First-principles data

Formula; Symmetry; Functional; CIE L*; CIELAB a* (+ red, − green); Color parameter b*; CIELAB chroma C*
Sr2BiPoO6; P21/c; r2SCAN; 44; -5; -5; 7
Mg5Zn24; I-43m, #217; r2SCAN; 92; 0.00; 0.00; 0.00
V2MnRu; Fm-3m, #225; r2SCAN; 81; -1; 5; 5
SrBiPtO6; P312; r2SCAN; 49; -10; -2; 10
Sr2RhCu2; Immm; r2SCAN; 78; -1; 4; 4
Zr4TiBi; C2/c, #15; r2SCAN; 79; 0.00; 4; 4
VCoNi; Cmcm, #63; r2SCAN; 84; -1; 2; 2
Ta4Nb3Mo4; C2/m, #12; r2SCAN; 81; -1; 2; 2